First-principles data

compound	space group	case	method	remark	magnetic moment per atom [μB per atom]
AlNi₅	Pmmn	-	HSEsol	-	0.5
PdVTe₄	Cm	atomically thin sheet, thickness 1 layer	optB86b-vdW	-	0.1
Bi₂FeF₈(0 1 0)	C2/m	3.7 Å slab	r²SCAN+rVV10	-	0.4
MnBSi(0 1 0)	P2₁/m	7.1 Å slab	PBEsol	-	0.2
Ga₃GdO₆	C2/m	-	PBEsol	-	0.7
VSe2	P63/mmc	sheet, 1 layer	HSE06+D3(BJ)	doubtful: the cells may be in different spin or electronic states, so their differences needn't come from the stated change	0.3
CoFeSi	Pnma	-	PBEsol	-	0.6
CrNaCs₂F₆(1 1 0)	Fm3̄m	6.1 Å slab	HSEsol	-	0.3
Ta2Nb2CrN5	I4mm	-	r2SCAN	not the ground state	0.3
EuHgPb	P63mc	(10-10) surface, 4.3 Å film	PBEsol+SOC	-	2.4
Co₂RuTa(1 0 0)	I4/mmm	3.7 Å slab	HSE06	-	1.0
NbPtCu	-	(11-20) film, about 9 Å thick, with Mn for the outermost Cu	HSE06	-	0.5